DFT results

| Compound | Symmetry | Functional | Tuned percentage of short-range HF exchange [%] | Spread of the Wannier function used for tuning [Å²] |
|---|---|---|---|---|
| RbCa2InBr6 | Amm2 | an optimally tuned hybrid (PBE-based) | 47.0 | 1.86 |
| RuPSe | P21/c | an optimally tuned hybrid (PBE-based) | 6.4 | 2.28 |